First-principles data

rhombohedral GaAl4As3Sb2 (space group No. 160); PBEsol; lowest zone-center optical phonon frequency (negative if imaginary) 37.19 cm^-1
Ag3As11 (space group Cm), +2% biaxial strain in the (001) plane, other dimensions held; MACE-MPA-0 (machine-learned potential); lowest zone-center optical phonon frequency (negative if imaginary) 42.05 cm^-1
tetragonal WMo8 (space group No. 139), +2.4% equibiaxial strain in (100); r²SCAN; lowest zone-center optical phonon frequency (negative if imaginary) 115.5 cm^-1
cubic MnCoPtAl (space group No. 216); HSE06; lowest zone-center optical phonon frequency (negative if imaginary) 174.0 cm^-1
In3Al3Sb2As4 (space group P3m1), -3% biaxial strain in the (11-20) plane; MACE-MPA-0 (machine-learned potential); lowest zone-center optical phonon frequency (negative if imaginary) 27.27 cm^-1
trigonal Ba2H3Br (space group No. 164), [11-20], [1-100] shear strain component = +3%; r²SCAN; lowest zone-center optical phonon frequency (negative if imaginary) 68.12 cm^-1; average ε∞ 3.932; directionally averaged long-wavelength refractive index 1.983
trigonal PbWF6 (space group No. 149); r²SCAN (remark: doubtful: differences from other cells or methods may come from unequal k-meshes, smearings or other settings); lowest zone-center optical phonon frequency (negative if imaginary) -30.95 cm^-1
tetragonal NbPt6Sn (space group No. 123); MACE-MPA-0 (machine-learned potential); lowest zone-center optical phonon frequency (negative if imaginary) 58.76 cm^-1
Sn7STe6 (space group R-3m); r²SCAN; lowest zone-center optical phonon frequency (negative if imaginary) -67.76 cm^-1
rhombohedral Mg3Zn2S3Se2 (space group No. 160), under 3 GPa pressure; r²SCAN; lowest zone-center optical phonon frequency (negative if imaginary) 32.87 cm^-1; average ε∞ 4.693; directionally averaged long-wavelength refractive index 2.166; optical birefringence (extraordinary minus ordinary) -0.063
cubic Ti3Sn (space group No. 221), (001)-plane biaxial strain: +1.6%, cell clamped out of plane; BEEF-vdW; lowest zone-center optical phonon frequency (negative if imaginary) 144.2 cm^-1
orthorhombic V2CoSi2 (space group No. 71); PBEsol; lowest zone-center optical phonon frequency (negative if imaginary) 102.1 cm^-1
gamma-Sr2GeSe4, -2.25% equibiaxial strain in (001); r²SCAN; lowest zone-center optical phonon frequency (negative if imaginary) 42.80 cm^-1; average ε∞ 5.550; directionally averaged long-wavelength refractive index 2.356
cubic YGaF6 (space group No. 225); r²SCAN; lowest zone-center optical phonon frequency (negative if imaginary) -30.45 cm^-1; average ε∞ 1.965; directionally averaged long-wavelength refractive index 1.402; optical birefringence (extraordinary minus ordinary) 0.000
monoclinic TaAl2F8 (space group No. 12); rVV10; lowest zone-center optical phonon frequency (negative if imaginary) -118.1 cm^-1
cubic Co7Al (space group No. 225); MEAM (force field); lowest zone-center optical phonon frequency (negative if imaginary) -44.91 cm^-1
Ag2In2Sb (space group P-3m1); PBEsol; lowest zone-center optical phonon frequency (negative if imaginary) 56.52 cm^-1
CrAs2 (space group Pnnm); SevenNet-0 (machine-learned potential) (remark: not the ground state; doubtful: it relaxed to a cell whose proportions differ from the given one's by over 8%); lowest zone-center optical phonon frequency (negative if imaginary) 55.08 cm^-1
Sn5PbAs6 (space group Cm), on the lattice of Sn5GeAs6; PET-MAD-S 1.6+D3(BJ) (machine-learned potential); lowest zone-center optical phonon frequency (negative if imaginary) 33.95 cm^-1
L12 TaIr3 (space group Pm-3m), at 8 GPa; rev-vdW-DF2; lowest zone-center optical phonon frequency (negative if imaginary) 134.4 cm^-1
Ga4TeS3 (space group P3m1); PBEsol+D3(BJ); lowest zone-center optical phonon frequency (negative if imaginary) 26.52 cm^-1
trigonal K3Ta2BiO9 (space group No. 164), (0001)-plane biaxial strain: +2.25%, cell clamped out of plane; HSE06; lowest zone-center optical phonon frequency (negative if imaginary) 57.08 cm^-1
rhombohedral Te (tellurium) (space group No. 148), under 0.5 GPa pressure; r²SCAN; lowest zone-center optical phonon frequency (negative if imaginary) 63.04 cm^-1
BiGaO3 (space group Pcca), +1.5% biaxial strain in the (010) plane, other dimensions held; PBEsol; lowest zone-center optical phonon frequency (negative if imaginary) 15.31 cm^-1; average ε∞ 5.273; directionally averaged long-wavelength refractive index 2.296
EuAgSeF (space group P4/nmm); PBEsol; lowest zone-center optical phonon frequency (negative if imaginary) 48.19 cm^-1
monoclinic Cd2HgZnS4 (space group No. 8); r²SCAN; lowest zone-center optical phonon frequency (negative if imaginary) 27.72 cm^-1
tetragonal LaLuScCd3 (space group No. 139); MACE-MPA-0 (machine-learned potential); lowest zone-center optical phonon frequency (negative if imaginary) 24.47 cm^-1
orthorhombic Ge3SnS2Se2 (space group No. 65); HSE06; lowest zone-center optical phonon frequency (negative if imaginary) -166.6 cm^-1
monoclinic SrCa4CdSe6 (space group No. 12), (010)-plane biaxial strain: -3.6%, cell clamped out of plane; PBEsol; lowest zone-center optical phonon frequency (negative if imaginary) 60.51 cm^-1; average ε∞ 6.533; directionally averaged long-wavelength refractive index 2.556
tetragonal In2Al3PAs4 (space group No. 119), under 6 GPa pressure; PBEsol; lowest zone-center optical phonon frequency (negative if imaginary) 40.46 cm^-1
InGa2AlAs4 (space group Pmm2), +1.6% biaxial strain in the (001) plane, other dimensions held; PET-OMAD-S (machine-learned potential); lowest zone-center optical phonon frequency (negative if imaginary) 51.61 cm^-1
Sr2AuAs (space group Fm-3m), on the lattice of Ba2AuAs; HSE06; lowest zone-center optical phonon frequency (negative if imaginary) 43.54 cm^-1